{"compound": "Y3Ru2Ga3", "space_group": "Cmcm", "method": "r2SCAN", "permittivity at 633 nm (ε1)": -2.0, "permittivity at 633 nm (ε2)": 22}
{"compound": "Cu3VO4", "space_group": "I-42m", "method": "r2SCAN", "distance to the next valence band [eV]": 0.34}
{"compound": "V6GaAs", "space_group": "Pm-3", "method": "r2SCAN", "colour CIELAB (L*)": 82, "colour CIELAB (a*)": 1, "colour CIELAB (b*)": 0.00, "colour CIELAB (C*)": 1}
{"compound": "MnAu6Zn", "space_group": "C2/m", "method": "r2SCAN", "sizes of spin moments (with spin-orbit coupling, Mn) [μB]": 4.30}
{"compound": "LiHgGaCl4", "space_group": "C2/m", "method": "r²SCAN+rVV10", "volume [Å³/atom]": 27}
{"compound": "Ta2VSe2S4", "space_group": "Cm", "method": "r²SCAN+rVV10", "net moment [μB/atom]": 0.0}
{"compound": "YSn3", "space_group": "Amm2", "method": "r2SCAN", "states at the Fermi level [per eV per atom]": 0.45}
{"compound": "TiNbCo", "space_group": "Cmcm", "method": "r2SCAN", "mean Bader charge (Ti) [e]": 1.12, "mean Bader charge (Nb) [e]": -0.02, "mean Bader charge (Co) [e]": -1.10}